We ran SevenNet-l3i5+D3(BJ) (machine-learned potential) on AlKTe2 (#84) and found that its lowest optical phonon at the zone centre (negative if imaginary) is 37.72 cm⁻¹.

When NiCuO2 (#98) (+3% biaxial strain in the (100) plane, other dimensions held) is calculated with HSE06, the density of states within about 0.2 eV of the Fermi level is 0.374 states/eV per atom, the energy relative to the unstrained cell is 24.43 meV/atom and the mean in-plane stress, positive in tension is 11.95 GPa.

When In2HfF8 (#12) is calculated with GW (G0W0@r2SCAN), the calculated smallest direct gap is 6.363 eV.

When Hf2CaBaO6 (#25) is calculated with LDA (remark: doubtful: it includes the strain energy of another functional's geometry), the formation energy is -3.64 eV/atom.

We ran HSE06+D3 on C2H8N2 (#14) (at 2 GPa) and found that its calculated band gap is 6.04 eV.

When AlAgGeS4 (#82) (+1% uniaxial strain along [001]) is calculated with PET-OMAD-S+D3(BJ) (machine-learned potential), the energy relative to the unstrained cell is 0.218 meV/atom and the uniaxial stress, positive in tension is 0.331 GPa.

When Cr3Pt4 (I4/mmm) is calculated with r2SCAN-L, the density of states within about 0.2 eV of the Fermi level is 1.164 states/eV per atom.

When Sn2AuPd (#164) (at 2 GPa) is calculated with LDA, the density of states within about 0.2 eV of the Fermi level is 0.330 states/eV per atom and the mean Fermi velocity is 9.827 10⁵ m/s.

We ran SevenNet-l3i5 (machine-learned potential) on Cu7Co5 (#65) and found that its lowest optical phonon at the zone centre (negative if imaginary) is 75.69 cm⁻¹.

We ran AM05 on Li2LaSi2 (P4/mmm) and found that its formation energy is -0.42 eV/atom.

We ran optB86b-vdW on Al4NiRu2 (#166) and found that its density of states within about 0.2 eV of the Fermi level is 0.461 states/eV per atom.

When TiMnF6 (#2) (-1% biaxial strain in the (010) plane) is calculated with PBEsol, the lattice constant a is 5.371 Å, the lattice constant b is 5.367 Å, the lattice constant c is 5.476 Å, the density is 3.171 g/cm³, the mean distance to the nearest neighbour is 1.900 Å and the shortest distance from Ti to its first shell of neighbours is 1.875 Å. As measured, unstrained TiMnF6 (VF3 type, R-3c) has a density of 3.09 g/cm³ (powder, X-ray density).